First-principles data

At the DFT (r2SCAN) level, cubic ordered AlSb$_{0.5}$As$_{0.5}$ (space group F-43m) (remark: doubtful: it includes the strain energy of another functional's geometry) shows a formation energy per atom of -0.41 eV per atom.

According to DFT (PBEsol), trigonal MgNi$_{2}$O$_{3}$ (space group P-3m1) (-3% biaxial (0001) strain at constant perpendicular cell length) (remark: without LO-TO splitting) has a highest Γ-point phonon frequency of 645 cm^-1.

At the DFT (r2SCAN) level, orthorhombic PtSi (space group Pnma) shows a maximum first-shell bond length around platinum of 2.927 angstrom.

At the PET-MAD-S 1.6+D3(BJ) (machine-learned potential) level, Y2TaNbO8 (space group C222) (-1.2% uniaxial strain along [001]) shows an average volume per atom of 14.6 Å³ per atom.